alpha-quartz silica, fluorine–germanium complex (FO–GeSi), charge 0, spin 1/2, about C1 symmetry, nucleus: F with 1 Si at 1.58 Å, part of the defect, 2.93 Å from the atom with the most spin by r2SCAN on HSE06 geometries (remark: in a test radical the isotropic part was over 25% off the all-electron value) => ¹⁹F isotropic hyperfine interaction A_iso 7.33 MHz, anisotropic hf coupling A_aniso of ¹⁹F (A∥ = A_iso + 2A_aniso) 1.50 MHz